First-principles data

Task: estimate the PBEsol on HSE06 bands + SOC result for SiSSe (space group Ima2).
Answer: electron mobility at 300 K (mean over directions) 58.21 cm²/(V s) and hole mobility at 300 K (mean over directions) 18.84 cm²/(V s)